Simulation summary

Task: estimate the PBEsol on rescaled r2SCAN geometries result for the Zn-O pair (Zn on Cu's site and interstitial O) in Cu in Fm-3m (108-site supercell, 4.03 Å apart, sharing 1 host neighbour, O beside 6 Cu) (remark: not checked against measurements).
Answer: binding energy (positive if they attract) 0.007 eV

Task: estimate the HSE06+rVV10 on r2SCAN+rVV10 geometries result for one Fe atom on free-standing monolayer 1H-WSe2 with two neighbouring empty Se columns (remark: the same calculation in r2SCAN+rVV10 missed its lab check).
Answer: binding energy (at its deepest site, against the free atom, positive if bound) 3.71 eV, energy relative to the free atom (at the transition state for passing through) -2.09 eV, energy relative to an adatom on the pristine sheet (at its deepest site) -3.36 eV and energy relative to an adatom on the pristine sheet (at the transition state for passing through) -1.74 eV

Task: estimate the rev-vdW-DF2 on r2SCAN+rVV10 geometries result for isolated iridium atom on a free-standing hexagonal BN monolayer with a divacancy (remark: the same calculation in r2SCAN+rVV10 missed its lab check).
Answer: binding energy (at its deepest site, against the free atom, positive if bound) 9.35 eV, energy relative to the free atom (at the transition state for passing through) -8.61 eV, energy relative to an adatom on the pristine sheet (at its deepest site) -8.36 eV and energy relative to an adatom on the pristine sheet (at the transition state for passing through) -7.62 eV

Q: What does r2SCAN give for interstitial O paired with Al substituting for Rh in Rh in Fm-3m, no. 225 (108-site supercell, 3.22 Å apart, sharing 2 host neighbours, O beside 4 Rh) (remark: not checked against measurements; the interaction reaches far, so further shells and periodic images may matter)?
A: The binding energy (positive if they attract) is -0.064 eV.

Q: What does rev-vdW-DF2 on r2SCAN+rVV10 geometries give for single Rh atom on freestanding 1T-PtSe<sub>2</sub> monolayer with one Se vacancy in the top Se layer (remark: the same calculation in r2SCAN+rVV10 missed its lab check; a lower state that displaces an atom of the sheet isn't counted)?
A: The binding energy (at its deepest site, against the free atom, positive if bound) is 4.97 eV and the energy relative to an adatom on the pristine sheet (at its deepest site) is -1.64 eV.

Task: estimate the r2SCAN+rVV10 on rev-vdW-DF2 geometries result for one V atom on free-standing pristine monolayer 1H-NbS2 (remark: this method missed its lab check; noisy, as this method makes the sheet falsely magnetic).
Answer: binding energy (at its deepest site, against the free atom, positive if bound) 4.88 eV and energy relative to the free atom (at the transition state for passing through) -1.88 eV

Q: What does RPBE on r2SCAN+rVV10 geometries give for V adatom on freestanding h-BN monolayer with a one-ring, six-atom pore, 6 rim atoms each bonded to one H (remark: the same calculation in r2SCAN+rVV10 missed its lab check)?
A: The binding energy (at its deepest site, against the free atom, positive if bound) is 0.30 eV, the energy relative to the free atom (at the transition state for passing through) is 0.22 eV, the energy relative to an adatom on the pristine sheet (at its deepest site) is -0.02 eV and the energy relative to an adatom on the pristine sheet (at the transition state for passing through) is 0.50 eV.

Q: What does r2SCAN+rVV10 give for one Cu atom on free-standing pristine monolayer 1H-WSe2, at 6% biaxial tension (remark: this method missed its lab check)?
A: The binding energy (at its deepest site, against the free atom, positive if bound) is 1.89 eV, the energy relative to the free atom (at the transition state for passing through) is -1.21 eV, the energy relative to bulk Cu (at its deepest site) is 2.25 eV and the energy relative to bulk Cu (at the transition state for passing through) is 2.92 eV.

Task: estimate the r2SCAN+rVV10 result for single Ta atom on freestanding pristine monolayer 1H-WS<sub>2</sub> (remark: this method missed its lab check; a lower state that displaces an atom of the sheet isn't counted).
Answer: binding energy (at its deepest site, against the free atom, positive if bound) 2.94 eV and energy relative to bulk Ta (at its deepest site) 5.37 eV

Task: estimate the HSE06+rVV10 on r2SCAN+rVV10 geometries result for one Bi atom on free-standing monolayer 1H-MoSe2 with one Se vacancy in the upper face (remark: the same calculation in r2SCAN+rVV10 missed its lab check).
Answer: binding energy (at its deepest site, against the free atom, positive if bound) 3.70 eV and energy relative to an adatom on the pristine sheet (at its deepest site) -3.30 eV

Q: What does PBEsol on rescaled r2SCAN geometries give for the Cu_Al–S_Al pair (with S off-center) in Al in Fm-3m, no. 225 (108-site supercell, 3.11 Å apart, on lattice sites 2.82 Å apart, sharing no host neighbours, S beside 3 Al) (remark: the same calculation in r2SCAN missed its lab check on indium's pairs in Cu and Ag; takes r2SCAN's k-mesh correction, which is too large for this functional; may include binding to the vacancy beside S; may not be converged with the k-mesh)?
A: The binding energy (positive if they attract) is 0.048 eV.

Task: estimate the rev-vdW-DF2 on r2SCAN+rVV10 geometries result for one Pd atom on free-standing graphene with a six-atom hole (one ring) whose 6 rim atoms each carry one H (remark: the same calculation in r2SCAN+rVV10 missed its lab check).
Answer: binding energy (at its deepest site, against the free atom, positive if bound) 1.53 eV, energy relative to the free atom (at the transition state for passing through) -0.72 eV, energy relative to an adatom on the pristine sheet (at its deepest site) -0.23 eV and energy relative to an adatom on the pristine sheet (at the transition state for passing through) 0.58 eV